Task: estimate the optB88-vdW//rev-vdW-DF2 result for MoO2F2 on CH3-precovered Mo(110) (7.1 CH3/nm²) (A = 1.12 nm²) (remark: the same calculation in rev-vdW-DF2 missed its lab check on clean surfaces).
Answer: energy of adsorption (negative = exothermic) -3.00 eV

Q: What does rev-vdW-DF2 give for SiH3Cl adsorbed on Si-terminated TaSi2(10-12) precovered with 9.2 Cl per nm² (A = 1.53 nm²) (remark: this method missed its lab check on clean surfaces; the surface itself rearranges; the layer rearranges into a lower form than its reference; may include a further rebuilding of the surface; the layer is metastable)?
A: The energy of adsorption (negative = exothermic) is -0.26 eV.

Q: What does RPBE//rev-vdW-DF2 give for H2 adsorbed on Co/Si-terminated CoSi(100) precovered with 13.7 Si per nm² (1.17 nm² cell) (remark: the same calculation in rev-vdW-DF2 missed its lab check on clean surfaces)?
A: The energy of adsorption (negative = exothermic) is 0.02 eV.

Task: estimate the RPBE-D3//r²SCAN+rVV10 result for Si2H6 adsorbed on fluorinated bixbyite Y2O3(111), with 3.1 bridging F per nm² (coverage 0.52 per nm², intact) (remark: not checked against measurements).
Answer: adsorption energy, defined as E(adsorbate/surface) − E(surface) − E(free adsorbate) -0.32 eV

Task: estimate the r²SCAN+rVV10//rev-vdW-DF2 result for SiCl3OCH(CH2N(CH3)2)(CH3) adsorbed on Ni/Si-terminated NiSi(010) (axes b < a < c) (remark: the same calculation in rev-vdW-DF2 missed its lab check; the surface itself rearranges).
Answer: energy of adsorption (negative = exothermic) -1.65 eV and formation energy (against CH4(g), NH3(g), H2O(g), SiH4(g), HCl(g) and H2(g)) -0.11 eV

Q: What does RPBE-D3//r²SCAN+rVV10 give for MeOH adsorbed on bare diamond(100), with symmetric dimers (2×1) (molecular adsorbate, areal density 0.99 nm⁻²) (remark: the same calculation in r2SCAN+rVV10 missed its lab check; at best metastable, as a reacted form is lower in r2SCAN+rVV10)?
A: The adsorption energy, defined as E(adsorbate/surface) − E(surface) − E(free adsorbate) is -0.25 eV.

Task: estimate the optB88-vdW//rev-vdW-DF2 result for SiCl4 adsorbed on Si-terminated PtSi(011) (axes b < a < c) precovered with 3.8 CH3 per nm² (A = 1.58 nm²) (remark: the same calculation in rev-vdW-DF2 missed its lab check on clean surfaces).
Answer: energy of adsorption (negative = exothermic) -0.59 eV and ΔE_ads relative to the clean surface (positive = weaker adsorption) -0.08 eV

Task: estimate the optB88-vdW//rev-vdW-DF2 result for HF/D0_23-ZrAl3(110) (Al-terminated) (remark: the same calculation in rev-vdW-DF2 missed its lab check; some starts fell apart, so it may be short-lived).
Answer: energy of adsorption (negative = exothermic) -0.29 eV

Q: What does RPBE-D3//r²SCAN+rVV10 give for HNMe2 adsorbed on fluorinated α-Al2O3(1-102), with 8.2 terminal F and 8.2 bridging F per nm² (molecular adsorbate, areal density 0.82 nm⁻²) (remark: not checked against measurements; the surface is metastable, as it has a lower form; a bond of the surface opens)?
A: The adsorption energy, defined as E(adsorbate/surface) − E(surface) − E(free adsorbate) is -2.01 eV.

Q: What does rev-vdW-DF2 give for AlH3(N(CH3)3) adsorbed on Al/Cu-terminated θ-CuAl2(101) (remark: this method missed its lab check; a bond is so stretched that an adsorbate may be little more than its pieces)?
A: The energy of adsorption (negative = exothermic) is -1.18 eV and the formation energy relative to Al(s), CH4(g), NH3(g) and H2(g) is 1.42 eV.

Task: estimate the optB88-vdW//rev-vdW-DF2 result for Ru(chd)(CO)3 adsorbed on Ru(10-15) precovered with 5.9 CO per nm² (1.69 nm² cell, chd: 1,3-cyclohexadiene) (remark: the same calculation in rev-vdW-DF2 missed its lab check on clean surfaces).
Answer: energy of adsorption (negative = exothermic) -3.78 eV

Q: What does rev-vdW-DF2 give for the Cl adatom on CO-precovered, Si-terminated CoSi2(111) (3.6 CO per nm²) (A = 1.12 nm²) (remark: this method missed its lab check on clean surfaces)?
A: The energy of adsorption (negative = exothermic) is -3.25 eV and the ΔE_ads relative to the clean surface (positive = weaker adsorption) is -0.03 eV.

Q: What does HSE06-D3//r²SCAN+rVV10 give for MeOH adsorbed on fluorinated hexagonal La2O3(0001), with 15.0 F per nm² (molecular adsorbate, areal density 0.83 nm⁻²) (remark: not checked against measurements; one of several forms of this termination; the surface is metastable, as it has a lower form; a bond of the surface opens)?
A: The adsorption energy, defined as E(adsorbate/surface) − E(surface) − E(free adsorbate) is -0.76 eV.

Q: What does r²SCAN+rVV10 give for Zr(NMe2)4 adsorbed on hydroxylated bixbyite In2O3(111), with 3.4 bridging OH per nm² (molecular adsorbate, areal density 0.56 nm⁻²) (remark: not checked against measurements; at best metastable, as a reacted form is lower in r2SCAN+rVV10; a bond of the surface opens)?
A: The adsorption energy, defined as E(adsorbate/surface) − E(surface) − E(free adsorbate) is -2.30 eV.

Q: What does r²SCAN+rVV10//rev-vdW-DF2 give for CH3 adsorbed on the MeCp-precovered Rh(111) surface (1.9 MeCp/nm²) (A = 1.57 nm²) (remark: the same calculation in rev-vdW-DF2 missed its lab check on clean surfaces; the slab's lower magnetic state isn't used)?
A: The energy of adsorption (negative = exothermic) is -1.90 eV.

Task: estimate the rev-vdW-DF2//r²SCAN+rVV10 result for acetylacetone (enol) adsorbed on α-cristobalite SiO2(101) with 4.9 OCH3 per nm² (coverage 0.61 per nm², intact) (remark: not checked against measurements; distant slab atoms move, so it may depend on the cell's size).
Answer: adsorption energy, defined as E(adsorbate/surface) − E(surface) − E(free adsorbate) -0.39 eV

Q: What does r²SCAN+rVV10//rev-vdW-DF2 give for Al(CH3CH(CH2)CH3)3 adsorbed on Al/Ni-terminated NiAl(110) precovered with 1.8 PF3 per nm² (A = 1.64 nm²) (remark: the same calculation in rev-vdW-DF2 missed its lab check on clean surfaces; an adsorbed state may be short-lived)?
A: The energy of adsorption (negative = exothermic) is -1.59 eV.

Task: estimate the rev-vdW-DF2 result for ethyl thiol on an unpassivated gold (111) surface (molecular adsorbate, areal density 0.86 nm⁻²) (remark: the same calculation in r2SCAN+rVV10 missed its lab check; the real surface's reconstruction is left out).
Answer: adsorption energy, defined as E(adsorbate/surface) − E(surface) − E(free adsorbate) -0.78 eV

Task: estimate the rev-vdW-DF2 result for MoF5 adsorbed on Si-terminated tetragonal MoSi2(112) precovered with 5.6 I per nm² (1.24 nm² cell) (remark: this method missed its lab check on clean surfaces; the surface itself rearranges; the layer rearranges into a higher form than its reference, and a lower one may exist; the search may have missed a lower arrangement of the layer).
Answer: energy of adsorption (negative = exothermic) -0.98 eV

Task: estimate the RPBE//rev-vdW-DF2 result for SiH4 on Si-terminated C54 TiSi2(111) with 6.6 preadsorbed I atoms per nm² (A = 1.36 nm²) (remark: the same calculation in rev-vdW-DF2 missed its lab check on clean surfaces; the surface itself rearranges; an adsorbed state may be short-lived).
Answer: energy of adsorption (negative = exothermic) 0.12 eV

Q: What does ωB97M-V//r²SCAN+rVV10 give for CH4 adsorbed on bare Ge(111), with adatoms and rest atoms (2×2) (coverage 0.60 per nm², intact) (remark: the same calculation in r2SCAN+rVV10 missed its lab check)?
A: The adsorption energy, defined as E(adsorbate/surface) − E(surface) − E(free adsorbate) is -0.22 eV.

Q: What does ωB97M-V//r²SCAN+rVV10 give for ZnEt2 adsorbed on fluorinated MgO(111), with 13.1 bridging F per nm² (coverage 1.09 per nm², intact) (remark: not checked against measurements)?
A: The adsorption energy, defined as E(adsorbate/surface) − E(surface) − E(free adsorbate) is -0.43 eV.

Task: estimate the HSE06-D3//r²SCAN+rVV10 result for OH adsorbed on GaN(10-10), with one OH on each top Ga and one H on each top N (molecular adsorbate, areal density 1.01 nm⁻²) (remark: not checked against measurements; at best metastable, as a reacted form is lower in r2SCAN+rVV10).
Answer: adsorption energy, defined as E(adsorbate/surface) − E(surface) − E(free adsorbate) -0.47 eV

Q: What does r²SCAN+rVV10//rev-vdW-DF2 give for Al(CH3CH(CH2)CH3)I2 adsorbed on Al/Cu-terminated η2-CuAl(001) (axes b < c < a) (remark: the same calculation in rev-vdW-DF2 missed its lab check)?
A: The energy of adsorption (negative = exothermic) is -2.58 eV and the formation energy relative to Al(s), CH4(g), HI(g) and H2(g) is -1.73 eV.